[Boltzmann transport with scattering in proportion to the density of states (r2SCAN's bands fitted to HSE06's, with spin-orbit coupling)] MgCd2S3 (space group Cmc21): S (p-type, 10²¹ cm⁻³, 600 K, 1/τ ∝ DOS) = 91 uV/K